Computed values

LaTlTe2 [R-3m] by r2SCAN+rVV10 => compression modulus 33 GPa
ReLuC2 [P63/mmc] by r²SCAN => compression modulus 273 GPa
Co2Ni2Se5 [P63/mmc] by r2SCAN+rVV10 => compression modulus 82 GPa
Ir5Fe3 [Cmmm] by r²SCAN => compression modulus 276 GPa
Hf3Al16Gd12O48 [R-3] by r²SCAN => compression modulus 165 GPa
Sn26Pd27Ti25 [R3] by r²SCAN => compression modulus 130 GPa
Yb2Si5N8 [Cc] by r²SCAN => compression modulus 178 GPa
Ba5Ge2N6 [C2/c] by r2SCAN+rVV10 => compression modulus 72 GPa